Calculated properties

Compound  Case  Functional  Result
Be–Hg pair (neutral atoms, isolated)  most stable electronic state found, plus sign indicates excess positive charge on the Hg side  scalar-relativistic r2SCAN  μ(R = 0.45 Å) -1.00 D; μ(R = 0.5 Å) -0.98 D; μ(R = 0.6 Å) -1.35 D; μ(R = 0.7 Å) -2.50 D; μ(R = 0.8 Å) -1.17 D; μ(R = 0.9 Å) -0.30 D
gaseous Si(NHMe)  name: (methylamido)silicon  ωB97M-V without VV10//ωB97X-D3(BJ)  total dipole moment 2.12 D
Al–Zn pair (neutral atoms, isolated)  most stable electronic state found, plus sign indicates excess positive charge on the Zn side  scalar-relativistic r2SCAN  μ(R = 1.1 Å) -0.24 D; μ(R = 1.2 Å) -0.22 D; μ(R = 1.3 Å) -0.17 D; μ(R = 1.4 Å) -0.09 D; μ(R = 1.5 Å) 0.01 D; μ(R = 1.6 Å) 0.45 D
gaseous GaH3  -  PBE0-D3(BJ)  total dipole moment 0.00 D; orbital energy of the HOMO -8.59 eV; calculated E_gap (HOMO-LUMO) 6.77 eV; ZPE correction to the electronic energy 49.2 kJ/mol; S° at T = 298 K 218 J/(mol K); harmonic ν̃ of the most intense IR band 1989 cm⁻¹
gaseous HfCl3(NH2)  name: amidotrichlorohafnium  ωB97M-V without VV10//ωB97X-D3(BJ)  total dipole moment 2.59 D
gaseous Zr(NMe2)4(py)  py: pyridine  PBE0-D3(BJ)  total dipole moment 5.02 D; orbital energy of the HOMO -5.05 eV; calculated E_gap (HOMO-LUMO) 3.57 eV; ZPE correction to the electronic energy 1089.1 kJ/mol; S° at T = 298 K 726 J/(mol K); harmonic ν̃ of the most intense IR band 2945 cm⁻¹
Li–Ge pair (neutral atoms, isolated)  most stable electronic state found, plus sign indicates excess positive charge on the Ge side  scalar-relativistic r2SCAN  μ(R = 1.3 Å) -1.83 D; μ(R = 1.4 Å) -1.97 D; μ(R = 1.5 Å) -3.42 D; μ(R = 1.6 Å) -3.77 D; μ(R = 1.8 Å) -4.31 D; μ(R = 2 Å) -4.82 D
an isolated pair of neutral Li and Lu atoms  lowest electronic state found, positive if the Lu end is positive  scalar-relativistic r2SCAN  μ(R = 1.5 Å) 0.30 D; μ(R = 1.6 Å) 0.00 D; μ(R = 1.8 Å) -0.33 D; μ(R = 2 Å) -0.38 D; μ(R = 2.2 Å) -0.37 D; μ(R = 2.4 Å) -0.44 D
Ca–Br pair (neutral atoms, isolated)  most stable electronic state found, plus sign indicates excess positive charge on the Br side  scalar-relativistic r2SCAN  μ(R = 1.2 Å) 0.71 D; μ(R = 1.3 Å) 0.56 D; μ(R = 1.4 Å) -0.61 D; μ(R = 1.5 Å) -1.77 D; μ(R = 1.6 Å) -2.10 D; μ(R = 1.8 Å) -2.05 D
V–Cr pair (neutral atoms, isolated)  most stable electronic state found, plus sign indicates excess positive charge on the Cr side  scalar-relativistic r2SCAN  μ(R = 0.2 Å) 0.34 D; μ(R = 0.25 Å) -0.59 D; μ(R = 0.3 Å) -0.66 D; μ(R = 0.35 Å) 0.11 D; μ(R = 0.4 Å) 0.08 D; μ(R = 0.45 Å) 0.17 D
P–Fe pair (neutral atoms, isolated)  most stable electronic state found, plus sign indicates excess positive charge on the Fe side  scalar-relativistic r2SCAN  μ(R = 0.5 Å) 0.26 D; μ(R = 0.6 Å) 3.64 D; μ(R = 0.7 Å) 2.77 D; μ(R = 0.8 Å) 2.98 D; μ(R = 0.9 Å) 3.10 D; μ(R = 1 Å) 2.18 D
gaseous [AlMe2(NEtMe)]2  -  PBE0-D3(BJ)  total dipole moment 0.74 D; orbital energy of the HOMO -6.99 eV; calculated E_gap (HOMO-LUMO) 6.65 eV; ZPE correction to the electronic energy 966.9 kJ/mol; S° at T = 298 K 635 J/(mol K); harmonic ν̃ of the most intense IR band 711 cm⁻¹
N–Hf pair (neutral atoms, isolated)  most stable electronic state found, plus sign indicates excess positive charge on the Hf side  scalar-relativistic r2SCAN  μ(R = 0.2 Å) 1.01 D; μ(R = 0.25 Å) 1.15 D; μ(R = 0.3 Å) 1.12 D; μ(R = 0.35 Å) 0.58 D; μ(R = 0.4 Å) -0.16 D; μ(R = 0.45 Å) -1.58 D
Cl–Ti pair (neutral atoms, isolated)  most stable electronic state found, plus sign indicates excess positive charge on the Ti side  scalar-relativistic r2SCAN  μ(R = 0.5 Å) 3.40 D; μ(R = 0.6 Å) 0.83 D; μ(R = 0.7 Å) 0.81 D; μ(R = 0.8 Å) 1.57 D; μ(R = 0.9 Å) 1.71 D; μ(R = 1 Å) 1.51 D
Co–Os pair (neutral atoms, isolated)  most stable electronic state found, plus sign indicates excess positive charge on the Os side  scalar-relativistic r2SCAN  μ(R = 1.4 Å) -0.14 D; μ(R = 1.5 Å) 0.65 D; μ(R = 1.6 Å) 0.32 D; μ(R = 1.8 Å) -0.39 D; μ(R = 2 Å) -1.09 D
gaseous AlCl(OH2)  name: aquachloroaluminium  ωB97M-V without VV10//ωB97X-D3(BJ)  total dipole moment 3.64 D